Simulation summary

gas-phase dissociative ionization of the NbF5–pyridine complex to the pyridine radical cation, neutral NbF5 and 2 electrons, py: pyridine / r2SCAN-D4//ωB97X-D3(BJ) (remark: not checked against measurements) / thermochemical onset at 0 K: 10.10 eV
short-circuited metal-insulator-metal stack (metal: Pt(111), insulator: wurtzite AlN(0001)), 8 cation planes thick, fcc Pt strained to fit the film, abrupt single-domain model, with 1/3 H added for each outermost cation at its top interface, polarized toward the top interface / r2SCAN+rVV10 (remark: not checked against measurements; an electrode reconstructed; an electrode reconstructed in the reference capacitor; includes any change in the interface's reconstruction) / change in total energy upon H addition to the stoichiometric interface, vs. H2 at 0 K, uncorrected: 0.22 eV per H added
monoclinic gallium oxide, S_O-H_i, 3-fold Ga-coordinated O site, mean distance 1.91 Å, total magnetic moment 0 μB for q = +3 and 1 μB for q = +2 / DFT (r2SCAN) (remark: one charge is never the lowest (negative U); the pair isn't bound at some charges; one vibration describes it poorly; from an extrapolated curve; such values missed their lab check) / dimensionless Huang–Rhys coupling constant S for the defect relaxing in charge state +3 from its charge +2 geometry: 32 / dimensionless Huang–Rhys coupling constant S for the defect relaxing in charge state +2 from its charge +3 geometry: 66
ZnInGaO4 (R3m), interstitial H, ordered model, charge +1, no free-carrier scattering, 1e20 defects/cm³, 300 K, relaxation-time approximation / r2SCAN + T-matrix and Boltzmann transport (remark: this method missed its lab check on dopants that give free carriers; the defect's scattering is probably a little low; the real, disordered material conducts heat much less well; rough, as an atom is too loosely held to be harmonic) / mean free path below which phonons carry 50% of the heat: 200 nm